compound, space group, case, theory, result
MgZn3Se3Te, R3m, -, HSE06 hybrid DFT, calculated electronic band gap 1.63 eV
ordered In1.5Al0.5S3, Cm, -, r2SCAN+D3(BJ), calculated electronic band gap 0.96 eV
AgCl6MnSc, P312, -, DFT (PBEsol), "elastic tensor component C33 46.76 GPa; elastic tensor component C44 8.52 GPa; maximum atom-resolved spin moment 4.401 Bohr magnetons; Poisson's ratio (Voigt–Reuss–Hill average) 0.362; polycrystalline longitudinal elastic wave velocity v_l 3.965 km/s; speed of sound (shear waves, polycrystal) 1.841 km/s"
HfAlC2, P4/mmm, -, DFT-LDA, volume 11.0 Å³ per atom
YPd2Ag4, I4/mmm, -, r2SCAN meta-GGA, average DOS within approximately ±0.2 eV of the Fermi level 0.404 states/eV per atom
F6SrTi, R-3m, -, r2SCAN meta-GGA, CBM effective mass 5.05 m0
PSc4Se3, Pm-3m, +1% (111) biaxial strain, PET-OMAD-S (machine-learned potential), volume 19.4 Å³ per atom
AlB4W, P6/mmm, -, DFT (PBEsol), formation energy -0.13 eV per atom